When the reaction Ge-H* + Hf(NMe2)4 → Ge-Hf(NMe2)3* + HNMe2 (Hf(NMe2)4 = tetrakis(dimethylamido)hafnium) on H-passivated Ge(100)-2×1 with each dimer atom bonded to one H (slab cell with a surface area of 1.28 nm²) is calculated with r2SCAN+rVV10, the length of the new Hf-Ge bond in the product is 2.78 Å.